| Crystal | Case | Theory | Remark | Contact hyperfine parameter for O-17 [MHz] | Principal ¹⁷O hyperfine coupling constant of smallest magnitude [MHz] | ¹⁷O hyperfine principal value (intermediate in magnitude) [MHz] | Largest-magnitude principal value of the ¹⁷O hyperfine tensor [MHz] |
|---|---|---|---|---|---|---|---|
| amorphous In-Ga oxide (In:Ga = 1:5) | O atom (neighbours Ga at 1.88 Å (which has 4 O), Ga at 1.92 Å (3 O), Ga at 1.96 Å (5 O); 2.39 Å from the defect) at an O vacancy (charge +1; the missing O was bonded to 1 In and 2 Ga; nearest metals Ga at 1.5 Å, Ga at 2.5 Å, In at 2.6 Å, In at 3.4 Å and Ga at 3.6 Å) | LAK on r2SCAN geometries | not checked against measurements; a learned potential made the glass; this form is never the stable one in HSE06 | -83.0 | -72.0 | -73.0 | -103 |
| a-InGaZnO4 model prepared by cooling at 270 K/ps | O atom (neighbours Ga at 1.91 Å (which has 4 O), Ga at 1.91 Å (3 O), Zn at 2.06 Å (4 O), In at 2.39 Å (6 O); 3.64 Å from the defect) at an O vacancy holding one H (charge 0; as H on metal; the missing O was bonded to 1 In, 1 Ga and 2 Zn; nearest metals Ga at 1.8 Å, Zn at 2.1 Å, In at 2.4 Å, Zn at 2.6 Å and Ga at 2.6 Å) | r²SCAN | not checked against measurements; a learned potential made the glass; this form is never the stable one in HSE06 | -30.4 | -20.4 | -20.5 | -50.3 |
| amorphous 1:4:1 indium-gallium-zinc oxide | O atom (neighbours Ga at 1.87 Å (which has 4 O), Ga at 1.87 Å (3 O), Ga at 2.13 Å (5 O), In at 2.56 Å (6 O); 2.9 Å from the defect) at an O vacancy (charge +1; the missing O was bonded to 3 Ga and 1 Zn; nearest metals Ga at 1.7 Å, Ga at 2.0 Å, Ga at 2.4 Å, Zn at 2.6 Å and Ga at 3.6 Å) | LAK on r2SCAN geometries | not checked against measurements; a learned potential made the glass; this form is never the stable one in HSE06 | -31.7 | -20.8 | -21.1 | -53.3 |
| amorphous 1:3:2 indium-gallium-zinc oxide | O atom (neighbours Ga at 1.82 Å (which has 3 O), Zn at 2.01 Å (5 O), In at 2.18 Å (6 O), Zn at 2.47 Å (5 O); 2.62 Å from the defect) at an O vacancy holding two H (charge +1; as one H on metal and a hydroxyl; the missing O was bonded to 2 Ga and 2 Zn; nearest metals Zn at 1.7 Å, Ga at 1.9 Å, Ga at 2.3 Å, Zn at 2.5 Å and Ga at 3.4 Å) | HSE06 on r2SCAN geometries | not checked against measurements; a learned potential made the glass; it may ionize in a larger cell; this form is never the stable one in HSE06 | -63.9 | -54.1 | -54.4 | -83.4 |
| amorphous In-Ga oxide (In:Ga = 1:2) | O atom (neighbours Ga at 1.80 Å (which has 3 O), Ga at 1.84 Å (4 O), In at 2.17 Å (6 O); 3.1 Å from the defect) at an O vacancy (charge +1; the missing O was bonded to 1 In and 3 Ga; nearest metals Ga at 1.8 Å, Ga at 1.8 Å, Ga at 2.3 Å, In at 2.8 Å and Ga at 3.1 Å) | HSE06 on r2SCAN geometries | not checked against measurements; a learned potential made the glass; this form is never the stable one in HSE06 | -41.6 | -34.2 | -34.7 | -55.8 |
| am-Ga2O3 | O atom (neighbours Ga at 1.89 Å (which has 3 O), Ga at 1.91 Å (5 O), Ga at 2.22 Å (5 O), Ga at 2.32 Å (5 O); 3.08 Å from the defect) at an O vacancy holding one H (charge 0; as H on metal; the missing O was bonded to 3 Ga; nearest metals Ga at 1.7 Å, Ga at 1.8 Å, Ga at 2.1 Å, Ga at 3.4 Å and Ga at 3.4 Å) | r²SCAN | not checked against measurements; a learned potential made the glass; this form is never the stable one in HSE06 | -38.3 | -23.8 | -24.0 | -67.1 |
| amorphous 1:2:1 indium-gallium-zinc oxide | O atom (neighbours Ga at 1.88 Å (which has 4 O), Zn at 1.91 Å (3 O), Zn at 1.99 Å (5 O); 3.06 Å from the defect) at an O vacancy (charge +1; the missing O was bonded to 1 In, 1 Ga and 1 Zn; nearest metals In at 1.9 Å, Zn at 2.0 Å, Ga at 2.6 Å, Ga at 3.7 Å and Ga at 3.9 Å) | HSE06 on r2SCAN geometries | not checked against measurements; a learned potential made the glass; this form is never the stable one in HSE06 | -64.0 | -44.0 | -44.0 | -103 |
| amorphous Ga-Zn-O with Ga:Zn = 1:2 | O atom (neighbours Ga at 1.85 Å (which has 4 O), Ga at 1.89 Å (5 O), Zn at 1.97 Å (4 O); H at 2.25 Å; 2.25 Å from the defect) at interstitial H (charge 0; as H on metal; nearest metals Zn at 1.8 Å, Zn at 2.3 Å, Zn at 2.4 Å, Ga at 2.7 Å and Ga at 2.8 Å) | LAK on r2SCAN geometries | a learned potential made the glass; the structure isn't a minimum in HSE06; this form is never the stable one in HSE06 | -36.8 | -21.8 | -22.2 | -66.4 |
| amorphous In-Ga-Zn oxide (In:Ga:Zn = 3:2:1) | O atom (neighbours Ga at 1.89 Å (which has 4 O), Zn at 2.12 Å (4 O), In at 2.12 Å (5 O), In at 2.20 Å (5 O); 2.66 Å from the defect) at interstitial H (charge 0; as H on metal; nearest metals Zn at 1.7 Å, Ga at 2.5 Å, In at 2.8 Å, Ga at 2.9 Å and In at 2.9 Å) | HSE06 on r2SCAN geometries | a learned potential made the glass; this form is never the stable one in HSE06 | -15.2 | -6.9 | -7.0 | -31.6 |
| amorphous 2:3:1 indium-gallium-zinc oxide | O atom (neighbours Ga at 1.83 Å (which has 4 O), Ga at 1.96 Å (4 O), Ga at 2.00 Å (5 O); 2.84 Å from the defect) at an O vacancy (charge +1; the missing O was bonded to 1 In and 2 Ga; nearest metals Ga at 1.9 Å, In at 2.6 Å, Ga at 2.8 Å, In at 3.2 Å and Ga at 3.5 Å) | LAK on r2SCAN geometries | not checked against measurements; a learned potential made the glass; it may ionize in a larger cell; this form is never the stable one in HSE06 | -86.0 | -79.0 | -79.0 | -101 |
| amorphous 1:3:6 indium-gallium-zinc oxide | O atom (neighbours Zn at 1.92 Å (which has 5 O), Zn at 1.94 Å (4 O), Zn at 1.99 Å (5 O), Zn at 2.00 Å (5 O); 2.33 Å from the defect) at interstitial H (charge 0; as H on metal; nearest metals Zn at 1.8 Å, Zn at 2.4 Å, Ga at 2.7 Å, Ga at 2.8 Å and In at 3.3 Å) | r²SCAN | a learned potential made the glass; the structure isn't a minimum in HSE06; this form is never the stable one in HSE06 | -58.0 | -34.0 | -35.0 | -106 |
| amorphous 3:1:1 indium-gallium-zinc oxide | O atom (neighbours Ga at 1.94 Å (which has 5 O), Zn at 1.99 Å (4 O), Zn at 2.11 Å (5 O), In at 2.13 Å (4 O); 3.24 Å from the defect) at an O vacancy (charge +1; the missing O was bonded to 3 In; nearest metals In at 1.9 Å, In at 2.1 Å, In at 2.7 Å, Zn at 3.2 Å and In at 3.6 Å) | LAK on r2SCAN geometries | not checked against measurements; a learned potential made the glass; this form is never the stable one in HSE06 | -29.4 | -16.2 | -16.3 | -55.5 |
| amorphous Ga-Zn oxide (Ga:Zn = 2:1) | O atom (neighbours Ga at 1.86 Å (which has 4 O), Ga at 1.89 Å (3 O), Ga at 1.97 Å (4 O); 2.46 Å from the defect) at an O vacancy (charge +1; the missing O was bonded to 2 Ga and 2 Zn; nearest metals Ga at 1.8 Å, Ga at 2.0 Å, Zn at 2.5 Å, Zn at 2.5 Å and Zn at 2.8 Å) | LAK on r2SCAN geometries | not checked against measurements; a learned potential made the glass; this form is never the stable one in HSE06 | -170 | -159 | -160 | -191 |
| amorphous Ga-Zn-O with Ga:Zn = 5:1 | O atom (neighbours Ga at 1.84 Å (which has 5 O), Ga at 1.89 Å (3 O), Zn at 1.97 Å (5 O); 3.1 Å from the defect) at an O vacancy holding one H (charge 0; as H on metal; the missing O was bonded to 2 Ga and 1 Zn; nearest metals Ga at 1.9 Å, Ga at 2.0 Å, Zn at 2.3 Å, Ga at 3.2 Å and Ga at 3.3 Å) | HSE06 on r2SCAN geometries | not checked against measurements; a learned potential made the glass; it may ionize in a larger cell; this form is never the stable one in HSE06 | -66.8 | -56.6 | -57.1 | -86.6 |
| amorphous In-Zn-O with In:Zn = 1:3 | O atom (neighbours Zn at 1.99 Å (which has 4 O), Zn at 2.06 Å (5 O), In at 2.12 Å (5 O), In at 2.18 Å (4 O); 3.13 Å from the defect) at an O vacancy (charge +1; the missing O was bonded to 1 In and 3 Zn; nearest metals In at 1.9 Å, Zn at 2.2 Å, Zn at 2.5 Å, Zn at 2.5 Å and In at 3.3 Å) | r²SCAN | not checked against measurements; a learned potential made the glass; it may ionize in a larger cell; this form is never the stable one in HSE06 | -78.0 | -69.0 | -70.0 | -93.0 |
| amorphous Ga-Zn oxide (Ga:Zn = 1:1) | O atom (neighbours Ga at 1.84 Å (which has 3 O), Ga at 1.87 Å (4 O), Zn at 1.94 Å (3 O); 2.91 Å from the defect) at an O vacancy (charge +1; the missing O was bonded to 2 Ga and 2 Zn; nearest metals Ga at 1.9 Å, Zn at 1.9 Å, Zn at 2.5 Å, Zn at 3.0 Å and Ga at 3.1 Å) | r²SCAN | not checked against measurements; a learned potential made the glass; this form is never the stable one in HSE06 | -93.0 | -85.0 | -85.0 | -110 |
| amorphous In-Ga-Zn oxide (In:Ga:Zn = 3:1:2) | O atom (neighbours Ga at 1.88 Å (which has 4 O), Ga at 1.89 Å (4 O), Ga at 1.90 Å (3 O); 3.1 Å from the defect) at an O vacancy (charge +1; the missing O was bonded to 2 In, 1 Ga and 1 Zn; nearest metals Ga at 1.8 Å, In at 2.2 Å, In at 2.6 Å, Zn at 2.7 Å and Ga at 3.7 Å) | HSE06 on r2SCAN geometries | not checked against measurements; a learned potential made the glass; it may ionize in a larger cell; this form is never the stable one in HSE06 | -68.0 | -58.0 | -58.4 | -87.6 |
| amorphous In-Ga-Zn oxide (In:Ga:Zn = 10:1:1) | O atom (neighbours Ga at 1.85 Å (which has 4 O), Zn at 2.17 Å (5 O), In at 2.18 Å (5 O); H at 2.24 Å; 2.24 Å from the defect) at interstitial H (charge 0; as H on metal; nearest metals Zn at 1.8 Å, In at 2.4 Å, Ga at 2.7 Å, In at 3.0 Å and Ga at 3.1 Å) | LAK on r2SCAN geometries | a learned potential made the glass; this form is never the stable one in HSE06 | -55.0 | -25.0 | -25.0 | -114 |